| Crystal | Space group | System | Theory | Remark | Result |
|---|---|---|---|---|---|
| intermetallic Ag₇Cu₂ | P-1, No. 2 | (010)-oriented surface, slab thickness = 9.6 Å | DFT-HSE06 | doubtful | work function φ 3.97 eV |
| Heusler NbNi₂Ga | - | (110)-oriented surface, slab thickness = 6.3 Å | DFT (LDA) | doubtful: it includes the strain energy of another functional's geometry | surface energy σ 2.23 J/m2 |
| Ni2Ge | P63/mmc | Mn substituting for Ge, 25% Mn | DFT (LDA) | - | density of states within about 0.4 eV of the Fermi energy 0.695 states/eV per atom; spin polarization near E_F 2.16 %; total magnetic moment per cell 3.998 Bohr magnetons; largest atomic spin magnetic moment 2.945 Bohr magnetons |
| intermetallic AuAg | Imma, No. 74 | (001)-oriented surface, slab thickness = 12.1 Å | DFT-PBEsol | - | work function φ 4.67 eV |
| CuGeF₆ | P-1, No. 2 | neutral Cu-on-Ge antisite, 32 atoms/cell | DFT-r2SCAN | - | computed ε(lowest unoccupied) − ε(highest occupied) 0.000 eV |
| Fe3ZnC | Pm-3m | Au substituting for Zn, 1 in 8 | r²SCAN+rVV10 | - | substitution energy 0.02 eV |
| lanthanum ruthenium iron phosphide (LaRuFeP₂) | I-4m2, No. 119 | - | MACE-MPA-0 (machine-learned potential) | - | C44 28.53 GPa; Poisson's ratio (Hill) 0.327; aggregate compressional wave velocity V_P 4.950 km/s; isotropic aggregate V_S 2.508 km/s; Debye temperature from elastic constants 327.2 K |
| Rb₂Sb₂SSe₃ | P1, No. 1 | substitutional P on the Se site (site 1 of 3), site fraction 1/12 | MS-B86bl | - | total magnetic moment per cell 0.999 Bohr magnetons; largest atomic spin magnetic moment 0.191 Bohr magnetons |
| chalcopyrite CuBSe₂ | - | (110)-oriented surface, slab thickness = 9.3 Å | HISS | doubtful: it includes the strain energy of another functional's geometry | surface energy σ 0.32 J/m2 |
| Ta₂NbCN₂ | P3m1, No. 156 | - | DFT-HSE06 | - | density of states within about 0.2 eV of the Fermi energy 0.325 states/eV per atom |
| intermetallic SrMg₂Sn₄ | P-1, No. 2 | substitutional Ge on the Sn site (site 4 of 4), site fraction 1/16 | AM05 | - | density of states within about 0.4 eV of the Fermi energy 0.400 states/eV per atom |
| tantalum tungsten boride (TaW₂B₆) | R-3m, No. 166 | - | DFT-r2SCAN | - | ΔH_f -0.26 eV per atom |
| intermetallic PtCuAl | F-43m, No. 216 | (110)-oriented surface, slab thickness = 8.2 Å | vdW-DF-cx | - | density of states within about 0.2 eV of the Fermi energy 0.390 states/eV per atom |
| intermetallic Sr₂Pt₂In | C2/c, No. 15 | - | GAM | doubtful: it includes the strain energy of another functional's geometry | ΔH_f -0.49 eV per atom |
| intermetallic PtAg₃ | Pm-3m, No. 221 | substitutional Li on the Ag site, site fraction 1/24 | DFT-PBEsol | - | density of states within about 0.4 eV of the Fermi energy 0.349 states/eV per atom |
| In4GaP4As | Imm2 | (100) surface, 6.2 Å film | DFT-PBEsol | - | ionization energy 5.03 eV |